{"compound": "TiO2", "space_group": "P3221, No. 154", "method": "DFT-PBEsol", "remark": "doubtful", "directionally averaged hole effective mass (harmonic mean) [mₑ]": 1.680, "experiment": "TiO2 (anatase, I41/amd): hole mass 0.8 m_e (298 K)"}
{"compound": "cubic BaTiO3", "space_group": "Pm-3m", "method": "r2SCAN+rVV10", "directionally averaged hole effective mass (harmonic mean) [mₑ]": 1.173}
{"compound": "ordered Sr0.5Ba0.5HfO3", "space_group": "Fm-3m, No. 225", "method": "SCAN", "remark": "doubtful", "directionally averaged hole effective mass (harmonic mean) [mₑ]": 1.248}
{"compound": "SnSi6C7", "space_group": "R3m, No. 160", "system": "under biaxial strain of +3% in the (0001) plane, other dimensions fixed", "method": "DFT-r2SCAN", "directionally averaged hole effective mass (harmonic mean) [mₑ]": 0.621, "ΔE vs. the undeformed cell [meV/atom]": 32.27, "half-trace of the in-plane stress tensor (compression negative) [GPa]": 14.63}